Calculated properties

Q: What does optB88-vdW//rev-vdW-DF2 give for the reaction CH3C(CH2)(CH3)N* → CH3C(CH2)CH3* + N* on Si-terminated Mo5Si3(110) (remark: not checked against measurements)?
A: The reaction energy (each species adsorbed separately) is -0.25 eV.